Computed values

crystal & case & theory & r(Sc–Cl) of the scissile bond [Å] & MBO of the Sc–Cl bond that breaks in the reaction & d(Si–Cl) for the bond formed by the reaction [Å] & Mayer bond index of the Si-Cl bond that the reaction creates \\
\hline
the reactant complex of the gas-phase abstraction ScCp2Cl + SiCl3 → ScCp2 + SiCl4 & doublet & ωB97X-D3(BJ) & 2.51 & 0.65 & 2.52 & 0.47 \\